Calculated properties

According to DFT (r2SCAN), LiIrF5 in C2/c has a minimum Li–F interatomic distance of 1.88 Å and a minimum Ir–F interatomic distance of 1.91 Å.
According to DFT (r2SCAN), Fr2Np3O8(TeO3)2 in P-1 has a minimum Np–O interatomic distance of 1.78 Å, a minimum Te–O interatomic distance of 1.86 Å and a minimum Fr–O interatomic distance of 3.08 Å.
At the DFT (r2SCAN) level, BaPt2Zn3 in C2/m, No. 12 shows a minimum Pt–Zn interatomic distance of 2.50 Å and a minimum Ba–Pt interatomic distance of 3.31 Å.
According to r2SCAN+rVV10, C4HN7O3 in P2_1/c, No. 14 has a minimum H–O interatomic distance of 0.99 Å, a closest N–N contact distance of 1.13 Å, a minimum C–N interatomic distance of 1.15 Å and a minimum O–N interatomic distance of 1.20 Å.
At the DFT (r2SCAN) level, PtHg2 in P4/mmm shows a minimum Pt–Hg interatomic distance of 2.80 Å.
According to r2SCAN+rVV10, Ag2MnGaSe4 in I-4 has a minimum Ga–Se interatomic distance of 2.41 Å, a minimum Mn–Se interatomic distance of 2.46 Å and a minimum Ag–Se interatomic distance of 2.60 Å.
According to DFT (r2SCAN), ScAgZn11 in C2/m, No. 12 has a closest Zn–Zn contact distance of 2.52 Å, a minimum Ag–Zn interatomic distance of 2.56 Å and a minimum Sc–Zn interatomic distance of 3.08 Å.
According to r2SCAN+rVV10, CsYCu2Sb2 in P-3m1 has a minimum Cu–Sb interatomic distance of 2.57 Å, a minimum Y–Cu interatomic distance of 3.06 Å and a minimum Cs–Sb interatomic distance of 3.87 Å.
According to DFT (r2SCAN), Ni3PtCu3 in P6_3/m, No. 176 has a closest Cu–Cu contact distance of 2.48 Å, a closest Ni–Ni contact distance of 2.48 Å and a minimum Ni–Pt interatomic distance of 2.55 Å.
According to DFT (r2SCAN), La2PdPt3Ge4 in P-4m2, No. 115 has a minimum Pt–Ge interatomic distance of 2.50 Å, a minimum Pd–Ge interatomic distance of 2.55 Å and a minimum La–Ge interatomic distance of 3.29 Å.
According to DFT (r2SCAN), Mg6IrPd2 in P-3m1, No. 164 has a minimum Mg–Ir interatomic distance of 2.56 Å and a minimum Mg–Pd interatomic distance of 2.68 Å.
At the DFT (r2SCAN) level, La3Pt3Si7 in Amm2, No. 38 shows a minimum Pt–Si interatomic distance of 2.41 Å and a minimum La–Si interatomic distance of 3.19 Å.